We ran r²SCAN+rVV10 on 2,2,6,6-tetramethyl-3,5-heptanedione (enol) adsorbed on bare Ru(0001) (molecularly adsorbed at 0.63 per nm²) and found that its surface distortion energy is 0.33 eV, its distortion energy of the adsorbate, E_dist,ads is 2.66 eV, its interaction energy of adsorbate and substrate frozen in their adsorbed geometries is -5.44 eV and its Ec^nl contribution to E_ads is -1.29 eV.
We ran r²SCAN+rVV10 on SiF4 adsorbed on bare Si(100), with buckled dimers (p(2×2)) (coverage 0.85 per nm², intact) (remark: at best metastable, as a reacted form is lower in r2SCAN+rVV10) and found that its surface distortion energy is 0.00 eV, its distortion energy of the adsorbate, E_dist,ads is 0.00 eV, its interaction energy of adsorbate and substrate frozen in their adsorbed geometries is -0.32 eV, its Ec^nl contribution to E_ads is -0.17 eV, its zero-point vibrational energy difference upon adsorption is 0.01 eV and its highest harmonic ν̃ of the adsorbate is 1023 1/cm.
We ran r²SCAN+rVV10 on acetic acid adsorbed on amorphous SiO2 with 4.1 OH per nm² (molecularly adsorbed at 0.69 per nm²) (remark: one small patch, and a learned potential made the glass; the surface is metastable, as it has a lower form) and found that its surface distortion energy is 0.17 eV, its distortion energy of the adsorbate, E_dist,ads is 0.05 eV, its interaction energy of adsorbate and substrate frozen in their adsorbed geometries is -1.32 eV and its Ec^nl contribution to E_ads is -0.25 eV.
When NH3 on amorphous HfO2 (6.7 F per nm²) (molecularly adsorbed at 0.84 per nm²) is calculated with r²SCAN+rVV10 (remark: one small patch, and a learned potential made the glass; the surface is metastable, as it has a lower form; a bond of the surface opens), the surface distortion energy is 0.26 eV, the distortion energy of the adsorbate, E_dist,ads is 0.01 eV, the interaction energy of adsorbate and substrate frozen in their adsorbed geometries is -1.90 eV, the Ec^nl contribution to E_ads is -0.12 eV, the zero-point vibrational energy difference upon adsorption is 0.13 eV and the highest harmonic ν̃ of the adsorbate is 3571 1/cm.
When NH3(ads) on clean W(110) (molecularly adsorbed at 0.88 per nm²) is calculated with r²SCAN+rVV10, the surface distortion energy is 0.12 eV, the distortion energy of the adsorbate, E_dist,ads is 0.01 eV, the interaction energy of adsorbate and substrate frozen in their adsorbed geometries is -1.47 eV, the Ec^nl contribution to E_ads is -0.18 eV, the zero-point vibrational energy difference upon adsorption is 0.11 eV and the highest harmonic ν̃ of the adsorbate is 3540 1/cm.
We ran r²SCAN+rVV10 on HF-adsorbed fluorinated α-Al2O3(0001) slab with 5.1 terminal and 5.1 bridging F per nm² (molecularly adsorbed at 0.73 per nm²) (remark: a bond of the surface opens) and found that its surface distortion energy is 0.94 eV, its distortion energy of the adsorbate, E_dist,ads is 0.17 eV, its interaction energy of adsorbate and substrate frozen in their adsorbed geometries is -2.01 eV, its Ec^nl contribution to E_ads is -0.11 eV, its zero-point vibrational energy difference upon adsorption is 0.07 eV and its highest harmonic ν̃ of the adsorbate is 2568 1/cm.
When EtOH adsorbed on β-Si3N4(0001) with 6.0 F and 6.0 NH per nm² (molecularly adsorbed at 0.67 per nm²) is calculated with r²SCAN+rVV10, the surface distortion energy is 0.06 eV, the distortion energy of the adsorbate, E_dist,ads is 0.01 eV, the interaction energy of adsorbate and substrate frozen in their adsorbed geometries is -0.65 eV and the Ec^nl contribution to E_ads is -0.21 eV.
When 1,2,4-triazole adsorbed on bare TiN(100) (coverage 0.86 per nm², intact) is calculated with r²SCAN+rVV10, the surface distortion energy is 0.09 eV, the distortion energy of the adsorbate, E_dist,ads is 0.04 eV, the interaction energy of adsorbate and substrate frozen in their adsorbed geometries is -1.27 eV and the Ec^nl contribution to E_ads is -0.29 eV.